{"compound": "NiMo4Ta5", "space_group": "P4/mmm, #123", "method": "vdW-DF2", "density of electronic states g(E) within roughly 0.2 eV on either side of the Fermi level [states/eV per atom]": 0.806}
{"compound": "Al5Cu3 (100)", "space_group": "C2/m, #12", "system": "film thickness 13.9 Å", "method": "PBEsol", "remark": "doubtful", "density of electronic states g(E) within roughly 0.2 eV on either side of the Fermi level [states/eV per atom]": 0.363}
{"compound": "ZrAuAl2", "space_group": "Cmcm", "method": "HISS", "density of electronic states g(E) within roughly 0.2 eV on either side of the Fermi level [states/eV per atom]": 0.452}
{"compound": "Au8Ir", "space_group": "I4/mmm, #139", "method": "PBEsol", "density of electronic states g(E) within roughly 0.2 eV on either side of the Fermi level [states/eV per atom]": 0.523}
{"compound": "In2PdIrBa (100)", "space_group": "P4/nmm, #129", "system": "film thickness 4.7 Å", "method": "PBEsol", "remark": "doubtful", "density of electronic states g(E) within roughly 0.2 eV on either side of the Fermi level [states/eV per atom]": 0.617}
{"compound": "VTi2C2 (001)", "space_group": "C2/m, #12", "system": "film thickness 16.6 Å", "method": "HSE06", "density of electronic states g(E) within roughly 0.2 eV on either side of the Fermi level [states/eV per atom]": 0.407}
{"compound": "BaPtGa3", "system": "(100) film, about 11 Å thick, with Ge for the outermost Ga", "method": "HSE06", "density of electronic states g(E) within roughly 0.2 eV on either side of the Fermi level [states/eV per atom]": 0.438}
{"compound": "Mn3Si4", "space_group": "I4/mmm", "method": "r²SCAN+rVV10", "density of electronic states g(E) within roughly 0.2 eV on either side of the Fermi level [states/eV per atom]": 0.388, "spin polarization P close to the Fermi level [%]": -71.94, "largest local magnetic moment (spin contribution) [μ_B]": 0.881}
{"compound": "Y6Mg2C (001)", "space_group": "C2/m, #12", "system": "film thickness 5.7 Å", "method": "PBEsol", "density of electronic states g(E) within roughly 0.2 eV on either side of the Fermi level [states/eV per atom]": 1.873}
{"compound": "RhIr2Fe (100)", "space_group": "I4/mmm, #139", "system": "film thickness 3.8 Å", "method": "LDA", "density of electronic states g(E) within roughly 0.2 eV on either side of the Fermi level [states/eV per atom]": 1.582, "spin polarization P close to the Fermi level [%]": -5.06, "largest local magnetic moment (spin contribution) [μ_B]": 2.907}
{"compound": "IrFeTiHf", "space_group": "F-43m, #216", "method": "PBEsol", "density of electronic states g(E) within roughly 0.2 eV on either side of the Fermi level [states/eV per atom]": 0.607, "mean Fermi velocity ⟨vF⟩ [10⁵ m/s]": 3.810, "spin polarization P close to the Fermi level [%]": 51.64, "largest local magnetic moment (spin contribution) [μ_B]": 1.239, "GH [GPa]": 67.61, "isotropic Young's modulus in the Voigt–Reuss–Hill (VRH) scheme [GPa]": 182.6}
{"compound": "Ni2PdFe2Mn (110)", "space_group": "P4/mmm, #123", "system": "film thickness 7.4 Å", "method": "HSE06", "density of electronic states g(E) within roughly 0.2 eV on either side of the Fermi level [states/eV per atom]": 0.253, "spin polarization P close to the Fermi level [%]": -22.19, "largest local magnetic moment (spin contribution) [μ_B]": 4.311}